First-principles data

When the Mo(321) surface reaction step MoOCl4(s) + SiH3(s) → MoOCl3(s) + SiH3Cl(s), with (s) denoting an adsorbed surface species is calculated with optB88-vdW//rev-vdW-DF2 (remark: the same calculation in rev-vdW-DF2 missed its lab check; only an estimate, as no saddle converged; further bonds break past the saddle), the activation barrier from the separately adsorbed reactants is 0.64 eV. When the reaction Ru(acac)* + H* → Ru* + Hacac* on Ru(10-11) (Hacac: acetylacetone (enol), acac: acetylacetonate) is calculated with r2SCAN+rVV10//rev-vdW-DF2 (remark: the same calculation in rev-vdW-DF2 missed its lab check; close to its periodic image, so may depend on the cell's size; the saddle is only one stage's, and another may be higher; DFT didn't follow the whole path), the activation barrier from the separately adsorbed reactants is 1.70 eV.